Computed values

compound	theory	remark	log10 of the forward rate constant in s⁻¹ (200 °C)	log10 of the forward rate constant in s⁻¹ (300 °C)	log10 of the forward rate constant in s⁻¹ (400 °C)	log10 of the backward rate constant in s⁻¹ (300 °C, per site at unit coverages)
Al(CH2CHCH2)Cl(a) → AlCl(a) + CH2CHCH2(a), IrAl(110), Al/Ir termination	harmonic transition-state theory on optB88-vdW//rev-vdW-DF2	the same calculation in rev-vdW-DF2 missed its lab check on barriers	8.9	9.5	10.0	6.1